According to r²SCAN+SOC, a neutral interstitial carbon atom (C_i) in AgZr4 (I4/mmm, no. 139) (25-atom supercell) has a density of states within about 0.4 eV of the Fermi energy of 0.913 states/eV per atom.
According to PBEsol, Pt substituting for Ir in B2 IrAl (Pm-3m) (1 in 16) has a density of states within about 0.4 eV of the Fermi energy of 0.421 states/eV per atom.